Computed values

α-AlF$_{3}$(01-12) with one extra AlF$_{3}$ formula unit, reaction AlH3* → AlH3(g) at the added Al atom (originally bonded to 5 F), 1.92 nm² cell by HSE06-D3(BJ)//r²SCAN+rVV10 (remark: not checked against measurements) → energy change on desorption of the etch product 2.27 eV
(110)-oriented MgF$_{2}$ surface, reaction Mg(acac)* + F* → Mg vacancy + MgF(acac)(g) at a top Mg atom (originally bonded to 5 F), 1.58 nm² cell by r²SCAN+rVV10 (remark: not checked against measurements) → energy change on desorption of the etch product 5.68 eV